Within HSE06-D3(BJ)//r²SCAN+rVV10, the etch step (*O)3SiH + H2O(g) → (*O)3Si(OH) + H2(g) (H2O replacing H) on α-cristobalite SiO2(101) with 4.9 Si-H per nm² (1.63 nm² cell) is found to have an E_LUMO − E_vac of the slab (after the step, any gaseous product desorbed) of -0.71 eV.
Within r²SCAN+rVV10, the etch step (*Si)2(*SiH)Si(NH2) + HF(g) + H2O(g) → (*Si)2SiF(NH2) + *SiH2 + H2O(g) (HF breaking the Si-Si dimer bond, with H2O as the proton's relay) on Si(100)-(2×1) surface with one NH2 and one H per dimer (all NH2 on the same side of the dimer row) (1.18 nm² surface cell) (remark: its k-points omit Γ, so the gap may be too wide) is found to have an E_LUMO − E_vac of the slab (after the step, any gaseous product desorbed) of -2.92 eV.